Simulation summary

## hexagonal Ti4NiGaN2 (space group P-6m2), (11-20) surface, 4.4 Å thick film
DFT-PBEsol results
work function Φ: 3.60 eV

## tetragonal GdCuGa3 (space group I4mm), (100) surface, 4.1 Å thick film
DFT-PBEsol results
work function Φ: 4.34 eV

## monoclinic Ta2RuSi2 (space group C2/m), (001) surface, 7.9 Å thick film
DFT-HSE06 results
work function Φ: 4.23 eV

## orthorhombic Ba2AuSe (space group Cmcm), (001) surface, 11.8 Å thick film
DFT-PBEsol results
work function Φ: 2.30 eV